Calculated properties

With r²SCAN, we obtain for PdSi [F-43m] a DOS within ~0.2 eV of E_F of 0.418 states/eV per atom, a mean magnitude of the group velocity on the Fermi surface of 10.23 10⁵ m/s and a relative total energy (Pnma phase taken as zero) of 518.0 meV/atom.
Calculations on S3SeSn4 [Amm2] (pressure: 1.5 GPa) with r²SCAN+rVV10 yield an a-axis length of 8.150 angstrom, a length of lattice vector b of 4.083 angstrom, a length of lattice vector c of 11.41 angstrom, a theoretical density of 5.685 g/cc, an average nearest-neighbor distance ⟨d_NN⟩ of 2.605 angstrom and a shortest Se–X distance (X in the first shell) of 2.697 angstrom.